{"compound": "C7H5NO5", "space_group": "P-1, No. 2", "system": "(001)-plane biaxial strain: -0.75%", "method": "r2SCANh", "computed band gap Eg [eV]": 3.4}
{"compound": "InGaAl4Bi2Sb4", "space_group": "Cm, No. 8", "method": "EV93", "computed band gap Eg [eV]": 0.3}
{"compound": "Ag7Al", "space_group": "Fm-3m, No. 225", "method": "r2SCAN+SOC", "computed band gap Eg [eV]": 0.0}
{"compound": "BeCuGaTe3", "space_group": "Cc, No. 9", "method": "DD-r2SCANH", "computed band gap Eg [eV]": 1.6}
{"compound": "NaSnSb", "space_group": "P63mc, No. 186", "method": "r2SCAN", "remark": "doubtful: the gap is so narrow that the bands may be crossed or inverted", "computed band gap Eg [eV]": 0.1}
{"compound": "HfPdGa", "space_group": "P-62m", "method": "HSE06", "computed band gap Eg [eV]": 0.0}
{"compound": "Fe4CoNi15", "space_group": "P4/mmm, No. 123", "system": "-3% strain applied along the [110] axis", "method": "HISS", "computed band gap Eg [eV]": 0.0}
{"compound": "MnFe3PdPt5", "space_group": "Pmm2, No. 25", "system": "with the lattice vectors of MnFe3PdNi5", "method": "BEEF-vdW", "computed band gap Eg [eV]": 0.0}
{"compound": "La3Li3Bi4", "space_group": "I-43d, No. 220", "method": "HSE06", "computed band gap Eg [eV]": 0.7}
{"compound": "CoAl2", "space_group": "I4/mmm, No. 139", "method": "SCAN", "computed band gap Eg [eV]": 0.0}
{"compound": "TaSn3SSe7", "space_group": "P3m1, No. 156", "system": "(0001)-plane biaxial strain: -0.5%", "method": "r2SCAN+D3(BJ)", "computed band gap Eg [eV]": 0.0}
{"compound": "Gd6UO12", "space_group": "R-3", "method": "HISS", "computed band gap Eg [eV]": 4.2}